DFT results

1. reaction Ru(chd)(CO)3* → Ru(cyclo[CH2CHCHCHCHCH])(CO)3* + H* on Ru(10-15), chd: 1,3-cyclohexadiene: rev-vdW-DF2 (remark: the barrier may be far too high, as the path may not begin at the reactant's lowest pose; it probably has a faster way to split) breaking C-H bond distance at the TS 1.47 Å, abs(ν_imag) at the TS, rigid slab 844 cm^-1, net adsorbate charge at the transition state from Bader analysis -1.44 e, zero-point energy correction to the forward activation energy -0.23 eV
2. the reaction cyclo[C(CHC)CCHCHCH]* → cyclo[C(CHC)CCCHCH]* + H* on Ir(111): rev-vdW-DF2 breaking C-H bond distance at the TS 1.49 Å, abs(ν_imag) at the TS, rigid slab 766 cm^-1, net adsorbate charge at the transition state from Bader analysis -0.61 e, zero-point energy correction to the forward activation energy -0.14 eV
3. CH2CC(a) → CHCC(a) + H(a) on the Rh(211) facet: rev-vdW-DF2 breaking C-H bond distance at the TS 1.55 Å, abs(ν_imag) at the TS, rigid slab 794 cm^-1, net adsorbate charge at the transition state from Bader analysis -0.53 e, zero-point energy correction to the forward activation energy -0.17 eV
4. CH2CCHC(CH2)O(a) → CH2C(O)CHCCH(a) + H(a) on the Mo(110) facet: rev-vdW-DF2 breaking C-H bond distance at the TS 1.52 Å, abs(ν_imag) at the TS, rigid slab 1064 cm^-1, net adsorbate charge at the transition state from Bader analysis -2.06 e, zero-point energy correction to the forward activation energy -0.14 eV